DFT results

Task: estimate the r²SCAN result for tetragonal Ni4 P2 Ti1 in P4_2/mnm, tetragonal.
Answer: intraband plasma frequency 3.03 eV, r.m.s. Fermi speed 2.41 ×10⁵ m/s, bulk resistivity × electron mean free path 14.1 ×10⁻¹⁶ Ω m², minimum plasma frequency 2.82 eV, max. plasma freq. 3.41 eV and resistivity–mean free path product along the best axis 11.3 ×10⁻¹⁶ Ω m²

Q: What does r²SCAN give for tetragonal Bi2 Cu1 Pt7 Sb2 in I4/mmm, tetragonal?
A: The intraband plasma frequency is 4.29 eV, the r.m.s. Fermi speed is 4.83 ×10⁵ m/s, the bulk resistivity × electron mean free path is 14.9 ×10⁻¹⁶ Ω m², the minimum plasma frequency is 2.98 eV, the max. plasma freq. is 4.81 eV and the resistivity–mean free path product along the best axis is 12.2 ×10⁻¹⁶ Ω m².

Q: What does r²SCAN+rVV10 give for orthorhombic Bi4 In4 Sr3 in Immm, orthorhombic?
A: The intraband plasma frequency is 3.20 eV, the r.m.s. Fermi speed is 7.11 ×10⁵ m/s, the bulk resistivity × electron mean free path is 36.9 ×10⁻¹⁶ Ω m², the minimum plasma frequency is 2.50 eV, the max. plasma freq. is 3.57 eV and the resistivity–mean free path product along the best axis is 30.3 ×10⁻¹⁶ Ω m².

Task: estimate the r²SCAN+rVV10 result for monoclinic Br4 K1 O1 Re1 in C2/m, monoclinic.
Answer: intraband plasma frequency 1.98 eV, r.m.s. Fermi speed 7.42 ×10⁵ m/s, bulk resistivity × electron mean free path 92.5 ×10⁻¹⁶ Ω m², minimum plasma frequency 0.06 eV, max. plasma freq. 3.43 eV and resistivity–mean free path product along the best axis 30.9 ×10⁻¹⁶ Ω m²